Simulation summary

At the HSE06+rVV10 on r2SCAN+rVV10 geometries level, one manganese atom on free-standing monolayer 1H-MoSe2 with a vacancy of one molybdenum and all its six selenium neighbours (landing site, 74 atoms in the sheet supercell) shows a highest filled level relative to the vacuum (on the atom's side) of -5.66 eV and a lowest empty level relative to the vacuum (on the atom's side) of -5.15 eV. At the ωB97M-V/SMD//B3LYP-D4 level, the breaking of the Ti-O bond in a cluster model of TiO2, Ti(OH)3-OTi(OH)3, by aqueous H2O2 along a pathway that preserves the latter's O-O bond (3 extra explicit H2O, [etchant] = 1 M, incoming ligand coordinates to the metal first) (remark: this method missed its lab check; the change with temperature is unreliable; the metal has fewer neighbors than in many solids, so may react far more easily than its film; the metal may hold too few waters; ωB97M-V's barriers on metals are below measured ones; forms with a further bridge, which can be much lower, were left out) shows a Gibbs energy barrier at 80 °C (largest rise from the reactants or any minimum reached first) of 74.7 kJ/mol and a log10 of the Eyring rate per bond in s⁻¹ (80 °C, 1 mol/L of etchant) of 1.8. At the transition-state theory on rev-vdW-DF2//r2SCAN+rVV10 level, the reaction MoF6 → MoF5* + F* at a full inhibitor layer of trimethoxy(propyl)silane (bound by Si(nPr)(OMe)3 → SiC5H13O2* + CH2O* + ½ H2; 2.0 per nm²), less one molecule per cell, on bare W(110) surface (lateral cell area 1.48 nm², under 10 Pa of gas) (remark: not checked against measurements; from a constrained structure, not a true saddle; other bonds change too; the reference layer relaxed to a lower form; with estimated vibrations) shows a log10 of the net rate per site in s⁻¹, ignoring competing reactions (250 °C) of 4.2, a log10 of the net rate per site in s⁻¹, ignoring competing reactions (400 °C) of 4.1 and a log10 of the net rate per site in s⁻¹, ignoring competing reactions (550 °C) of 4.1. According to vdW-DF2, AlMe2Cl adsorbed on TiN(111), with a full layer of O in the places of the next N, and H on one O in three (not dissociated, surface concentration 1.08E14 cm-2) (remark: an idealized termination) has a shortest bond from adsorbate Al to surface O of 1.94 Å. At the DD-r2SCAN + one-dimensional multiphonon theory with HSE06 coupling level, a K_Ga center in GaN (spin-polarized, total moment 1 μB at charge state -1 and 0 μB at charge state -2) (remark: from an extrapolated curve; other routes probably dominate; such values missed their lab check badly, and real capture can be far faster) shows a direct multiphonon capture cross-section at 300 K (hole capture at charge -2) of 9.8e-20 cm². According to PBE0-D3(BJ), the gas-phase reaction NH2CH2CH2NH2 → CH2CH2NH2 + NH2 (remark: not checked against measurements) has a reaction enthalpy at 298 K of 352.7 kJ/mol and a reaction entropy at 298 K and 1 bar of 175 J/(mol K). According to B2GP-PLYP-D3(BJ)//ωB97X-D3(BJ), the gas-phase dissociative electron attachment e⁻ + SiMe2(OMe) → SiMe(OMe) + CH3⁻ (remark: not checked against measurements) has a thermochemical threshold energy at 0 K of 2.22 eV. According to HSE06 hybrid DFT, an O vacancy (charge +1; the missing O was bonded to 1 Ga and 3 Zn; nearest metals Ga at 1.6 Å, Zn at 2.3 Å, Zn at 2.4 Å, Zn at 2.5 Å and Ga at 3.5 Å) in Ga-Zn-O in the amorphous phase (Ga:Zn at. ratio 1:2) (remark: not checked against measurements; a learned potential made the glass) has an energy relative to the mean of the two neighbouring charge states (positive if this form is never stable) of 0.39 eV. At the HSE06 on r2SCAN geometries level, an O atom (bonded to 3 In and 1 Zn at 2.07 to 2.27 Å) in low-density non-crystalline InGaZnO4 (mass density 4.75 g/cm³) (sample 1, generated by quenching, no defect introduced) (remark: such values missed their lab check; a learned potential made the glass; the sign means little, as η is near 1) shows a quadrupole coupling C_Q of ¹⁷O of -3.23 MHz. According to r2SCAN+rVV10, the (210) surface of brookite (Pbca) TiO2 (long axis a, with water at a chemical potential of -1.5 eV from a free molecule's energy at 0 K, lowest termination found) (remark: not checked against measurements) has a surface energy of 1.13 J/m² and a water coverage of 0 H2O per nm². At the harmonic transition-state theory on optB88-vdW//rev-vdW-DF2 level, splitting of CCHCH(O)CCC* into co-products CCCCHO* and CHC* on the (110) face of molybdenum (remark: the same calculation in rev-vdW-DF2 missed its lab check on barriers) shows a log10 of the forward rate constant in s⁻¹ (200 °C) of 9.2, a log10 of the forward rate constant in s⁻¹ (300 °C) of 9.9, a log10 of the forward rate constant in s⁻¹ (400 °C) of 10.4 and a log10 of the backward rate constant in s⁻¹ (300 °C, per site at unit coverages) of 0.2. At the PW6B95-D3(BJ)//ωB97X-D3(BJ) level, the gas-phase abstraction Al(CH3CH(CH3)O)(CH3)2 + OH → Al(CH3CH(CH3)O)(CH2)(CH3) + H2O (remark: the same calculation in ωB97M-V missed its lab check on activation energies; the saddle lies below the separated products) shows an activation enthalpy at 298 K (from separated reactants, doublet path) of -98.2 kJ/mol.